DFT results

Hg4Se3Te (Pmm2) by PET-MAD-S 1.6 (machine-learned potential) → lowest Γ-point phonon frequency excluding acoustic modes (imaginary reported as negative) 20.29 1/cm
MgOsYLa (F-43m) by PET-MAD-S 1.6 (machine-learned potential) → lowest Γ-point phonon frequency excluding acoustic modes (imaginary reported as negative) 84.63 1/cm
rubidium bromide (RbBr) (Pm-3m), (001) biaxial strain, ε = -2% by LDA → lowest Γ-point phonon frequency excluding acoustic modes (imaginary reported as negative) 95.38 1/cm, one-third of the trace of the high-frequency dielectric tensor 3.223, directionally averaged long-wavelength refractive index 1.795, birefringence Δn (n_e − n_o) 0.003; vs experiment: unstrained RbBr (Fm-3m): refractive index = 1.525 (at 10000 nm); unstrained RbBr (phase not stated): electronic permittivity = 2.34 (squared refractive index extrapolated from visible to infinite wavelength)
Ni2La (Fd-3m), in the HfNi2 lattice by PET-OMat-S (machine-learned potential) → lowest Γ-point phonon frequency excluding acoustic modes (imaginary reported as negative) 141.2 1/cm
WSSe, 2D sheet, under an in-plane biaxial strain of +2% by Stillinger-Weber (force field) → lowest Γ-point phonon frequency excluding acoustic modes (imaginary reported as negative) 200.8 1/cm
Cd2Mg5O7 (I4/mmm) by SevenNet-0 (machine-learned potential) → lowest Γ-point phonon frequency excluding acoustic modes (imaginary reported as negative) 63.13 1/cm
Hf2SSe3 (P3m1), (0001) biaxial strain, ε = -2% by MACE-MPA-0+D3(BJ) (machine-learned potential) → lowest Γ-point phonon frequency excluding acoustic modes (imaginary reported as negative) 24.79 1/cm
Nb2CGe (R-3m) by SevenNet-0 (machine-learned potential) → lowest Γ-point phonon frequency excluding acoustic modes (imaginary reported as negative) 125.6 1/cm